DFT results

[rev-vdW-DF2//r²SCAN+rVV10] HBr-covered GaN(10-10) (1.0 HBr/nm², initially bare), 0.99 nm² cell: shift of the vacuum level from the unmodified surface (against the potential deep in the slab) = 0.40 eV
[PBE0-D3(BJ)//ωB97X-D3(BJ)] metathesis reaction IrH₃F₃ + SiH₄ → IrH₄F₂ + SiH₃F in the gas phase (remark: not checked against measurements; DFT didn't confirm the whole path; a species has a lower, rearranged form; strong spin-orbit coupling is left out; a species is a high-lying quartet, not what would really form): transition-state enthalpy at 298 K (relative to the separated reactants, quartet path, step 1 of 2) = -41.2 kJ/mol
[PBEsol ΔSCF on r²SCAN+rVV10 geometries] (101) face of alpha-cristobalite SiO₂ with 2.4 O-bound trimethylsilyl groups and 2.4 OH groups per square nanometre, Si atom (in a molecule with no bond to the surface; bonded to 3 O and C) of intact adsorbed Si(nPr)(OMe)3, coverage 0.61 per nm² (remark: its lab check passed, but had no case like this; one of several forms of this termination): core-level Si 2p3/2 binding energy (from the vacuum level of the adsorbate-free surface, calibrated to one measured line) = 106.70 eV, core-level Si 2p3/2 binding-energy shift (relative to the substrate's own line) = -0.88 eV
[HISS] Si, Au–N complex (AuSi–NSi), net spin 2 μB at charge 0 and 1 μB at charge -1 (remark: the spin is unsure; such values missed their lab check): emission width at 0 K (electron capture at charge 0) = 0.11 eV, emission width at 0 K (hole capture at charge -1) = 0.13 eV
[PBEsol] β-Si3N4(0001) with 6.0 NH2 and 6.0 NH per nm², band of the antisymmetric N-H stretch of hydrogen-bonded NH2 bonded to Ru and Si (one mode per cell) at the reacting site after the step Ru(dmbd)(CO)3 → Ru(dmbd)(CO)2* + CO (dmbd = 2,3-dimethylbutadiene), 1.5 nm² cell (remark: not checked against measurements; the product may have lower forms): infrared intensity (per cell, field normal to the surface) = 1.8 km/mol
[r2SCAN] gallium zinc oxide (amorphous, 2 Ga per 1 Zn), O atom (bonded to 2 Ga and 2 Zn; 3.30 Å from the defect) at interstitial H (charge +1; as a hydroxyl; nearest metals Ga at 2.4 Å, Ga at 2.5 Å, Zn at 2.5 Å, Ga at 2.6 Å and Ga at 3.4 Å) (remark: such values missed their lab check; a learned potential made the glass; includes a lasting rearrangement of the glass): quadrupole coupling C_Q of ¹⁷O = 3.14 MHz, field-gradient asymmetry η = 0.21
[rev-vdW-DF2] WOCl₃ adsorbed on (112)-oriented, Si-terminated tetragonal WSi₂ after predeposition of 14.5 Si atoms per nm², 1.24 nm² cell (remark: this method missed its lab check on clean surfaces; the surface itself rearranges; the layer rearranges into a lower form than its reference; an adsorbed state may be short-lived; the search may have missed a lower arrangement of the layer): change in adsorption energy from the clean surface (positive if weaker) = 0.45 eV
[r²SCAN with HSE06 band edges + a polaron self-interaction correction] ZrHfO₄ [P-1], Li dopant on a Zr site (LiZr), an ordered alloy (remark: an unsure finite-size correction; a charge may not be stable): zero phonon line (electron capture at charge -2) = 3.79 eV, relaxation energy (electron capture at charge -2) = 1.27 eV, mean phonon energy (electron capture at charge -2) = 52 meV, lower bound on the Huang Rhys factor (electron capture at charge -2) = 24.4, classical barrier to nonradiative capture (electron capture at charge -2) = 1.25 eV, emission width at 300 K (electron capture at charge -2) = 0.69 eV
[optB86b-vdW on r²SCAN geometries] IrO₂ [P4₂/mnm], Ge dopant on an O site (GeO) (remark: not checked against measurements): solution energy (against bulk Ge and O2) = 5.34 eV
[LAK on r²SCAN geometries] indium zinc oxide (amorphous, 5 In per 1 Zn), O atom (bonded to 4 In at 2.12 to 2.62 Å), defect-free, quenched sample 3 (remark: such values missed their lab check; a learned potential made the glass): quadrupole coupling C_Q of ¹⁷O = 3.46 MHz
[LAK on r²SCAN geometries] indium zinc oxide (amorphous, 2 In per 1 Zn), O atom (bonded to 2 In and 2 Zn at 1.96 to 2.42 Å), defect-free, quenched sample 7 (remark: such values missed their lab check; a learned potential made the glass): quadrupole coupling C_Q of ¹⁷O = -1.53 MHz
[r²SCAN on r²SCAN+rVV10 geometries] HfS₂ in space group P-3m1 doped to 3.1×10²⁰ cm⁻³ with N on the S sublattice (1.04% of sites), bulk layered crystal, periodic array of neutral dopants, at the undoped r2SCAN+rVV10 lattice, no spin-orbit coupling (remark: not checked against measurements): number of free holes per dopant = 1
[r2SCAN] wurtzite Al₀.₆₇Sc₀.₃₃N with 4.17% Ca and 4.17% Hf on the cation sublattice, stress-free, one quasi-random Al28Sc16Hf2Ca2N48 cell, lowest unconstrained path found for polarization reversal in 48 formula units (remark: not checked against measurements): switching barrier = 65.3 meV per formula unit
[r²SCAN+rVV10//rev-vdW-DF2] dissociation of adsorbed MoO₂Cl₂ into adsorbed MoOCl₂ and O on Cl-covered, Si-terminated tetragonal MoSi₂(112) (8.1 Cl nm⁻²), 1.24 nm² cell (remark: the same calculation in rev-vdW-DF2 missed its lab check on clean surfaces' barriers; the layer has a lower arrangement that the search missed; the surface itself rearranges; the layer rearranges into a higher form than its reference, and a lower one may exist; may include a further rebuilding of the surface; any barrier to entering the layer is left out): energy of the transition state relative to the gas-phase reactant = -1.27 eV
[optB86b-vdW on r²SCAN geometries] RhSi [Pnma], vacancy-assisted Nb migration, on Rh's site, paired with a vacancy of Rh, axes b < a < c, rich limits set by the pure elements or spontaneous vacancies, ignoring other compounds (remark: the same calculation in r2SCAN missed its lab check; may not be converged with the cell's size; an upper bound; diffusion in real samples may be far faster): activation energy of diffusion with equilibrium vacancies (Rh-rich) = 5.10 eV, activation energy of diffusion with equilibrium vacancies (Si-rich) = 3.53 eV
[PBEsol] a single Hf adatom at a B step (with a triangular microfacet) of Ir(111) (remark: the same calculation in r2SCAN+rVV10 missed its lab check on metal adatoms): adsorption energy at the step's foot, from the free atom (negative if bound) = -9.429 eV